Within r²SCAN, an O vacancy with added F near the interface of SiO2 on the polar faces of 4H-SiC (model 3) (depth 0.8 Å from interface 1 into amorphous SiO₂, 4H-SiC Si face (0001)) (remark: one site in one model; its depth differs with its charge; not checked against measurements) is found to have a binding energy (positive if bound) relative to interstitial F 3.1 Å into the amorphous SiO2 (Fermi level at the VBM of 4H-SiC) of 3.51 eV.